the reaction HCl* → Cl* + H* on Mo(110); optB88-vdW//rev-vdW-DF2 (remark: the same calculation in rev-vdW-DF2 missed its lab check; probably too high; no saddle, as the path falls straight to the products); energy of the highest point on the proposed path relative to the adsorbed reactant: 0.15 eV; highest energy on the proposed pathway, relative to the vapor-phase reactant: -0.23 eV